Crystal; Symmetry; Case; Theory; Remark; Ga–Te nearest-neighbour bond length for charge -2 [Å]; off-center distance of the Ga dopant, charge state -2 [Å]
2H-MoTe2; P6_3/mmc; Ga_Mo center; DD-RSH-CAM; this charge state isn't settled; 2.74; 0.12